First-principles data

zinc(II) oxide, substitutional Re impurity at the Zn site (Re_Zn), charge +3, spin 1, about C3v symmetry, nucleus: Zn with 4 O at 1.95 to 2.09 Å, 3.46 Å from the atom with the most spin, mean of 3 alike | DD-PBE0 on HSE06 geometries (remark: the isotropic part lacks core polarization) | ⁶⁷Zn Fermi contact parameter a: 4.47 MHz | Zn-67 anisotropic HFCC A_dip (A∥ = A_iso + 2A_dip): 0.40 MHz
IGZO [P2/m], interstitial N (N_i), Ga and Zn ordered in rows, charge 0, spin 1/2, about Cs symmetry, nucleus: Zn with 4 O at 1.96 to 1.99 Å, 3.22 Å from the atom with the most spin, mean of 2 alike | hybrid DFT (HSE06) (remark: the isotropic part lacks core polarization) | ⁶⁷Zn Fermi contact parameter a: -0.49 MHz | Zn-67 anisotropic HFCC A_dip (A∥ = A_iso + 2A_dip): 0.15 MHz